Simulation summary

Q: What does r²SCAN give for the point defect Sn_Ga in IGZO (InGaZnO4) (P2/m) (Ga/Zn row ordering, q = +1)?
A: The In Bader charge (one atom, 3.7 Å from the defect center) is 1.94 e.

Q: What does r²SCAN on r²SCAN+rVV10 geometries give for an In atom (in C6H20InN3; bonded to 3 N, and to 2 O of the surface) of reacted In(NMe2)3 (turned into C6H20InN3 (with H2 from the slab, on O)) on silanol-terminated SiO2 (α-cristobalite, (101) face) with 4.9 single ≡Si–OH sites per nm² (surface coverage 0.61 nm⁻²) (remark: other products may be lower)?
A: The ground-state Bader charge of In is 1.81 e, the QTAIM charge of In in the presence of the core hole, including the hole's charge is 2.21 e and the Bader electron gain ΔN of the adsorbate in response to core ionization (overestimates the transferred charge) is 0.23.

Q: What does r²SCAN on r²SCAN+rVV10 geometries give for an In atom (in CH3In; bonded to C, and to 2 Ge of the surface) of reacted InMe3 (split into CH3In (on Ge) and 2 × CH3 (on Si)) on (100)-oriented Si0.5Ge0.5 in the 2×1 dimer reconstruction with one chemisorbed H at every dimer atom (surface coverage 0.82 nm⁻²) (remark: one random arrangement of the alloy; other products may be lower)?
A: The ground-state Bader charge of In is 0.85 e, the QTAIM charge of In in the presence of the core hole, including the hole's charge is 0.93 e and the Bader electron gain ΔN of the adsorbate in response to core ionization (overestimates the transferred charge) is 0.75.

Task: estimate the r²SCAN result for In_Al at the ISF on the (111) plane in aluminum arsenide (AlAs) (F-43m) (defect charge of 0).
Answer: Q_Bader(In), site nearest the fault plane 0.85 e, nearest-neighbor distance of In on the site nearest the fault plane 2.607 Å, net atomic charge of In from Bader analysis, far from the fault 0.84 e, nearest-neighbor distance of In far from the fault 2.603 Å and V_rel (far from the fault) 9.7 Å^3